Computed values

We ran r2SCAN on Fe6CN3 (#146) (no spin) and found that its cell volume per atom is 8.5 Å3/atom.

We ran r2SCAN+rVV10 on In5SnBi3 (#215) and found that its cell volume per atom is 35.5 Å3/atom.

When GaSiO2 (#38) is calculated with r2SCAN, the cell volume per atom is 16.4 Å3/atom.

We ran r2SCAN+rVV10 on Ca3LaGaSb4 (#14) and found that its cell volume per atom is 30.9 Å3/atom.

When Ca2SnN2 (#64) is calculated with r2SCAN, the cell volume per atom is 17.1 Å3/atom.

When Mn3S4 (P-1) is calculated with r2SCAN+rVV10, the cell volume per atom is 17.9 Å3/atom.

When Ba2HfNbTe6 (#2) is calculated with r2SCAN, the cell volume per atom is 34.9 Å3/atom.

We ran r2SCAN on ZnScO2 (#156) and found that its cell volume per atom is 12.4 Å3/atom.